Within r²SCAN, a Zn atom (bonded to 4 O; 2.27 Å from the defect) at interstitial H (charge -1; as a hydroxyl; nearest metals Zn at 2.3 Å, Ga at 2.3 Å, In at 2.6 Å, In at 2.8 Å and In at 2.8 Å) in amorphous InGaZnO4 of low density (4.75 g/cm³) (remark: such values missed their lab check; a learned potential made the glass; it may ionize in a larger cell; metals trap two of the electrons, and in HSE06 such forms are almost never as stable as charge +1; includes a lasting rearrangement of the glass) is found to have a ⁶⁷Zn quadrupolar coupling constant C_Q of 19.8 MHz and an EFG asymmetry parameter η of 0.67.